Calculated properties

compound & symmetry & theory & mean bond length between the Pd site and its 8 nearest neighbours [Å] \\
\hline
RuCo2PdSi8 & P2/m & PBEsol & 2.491 \\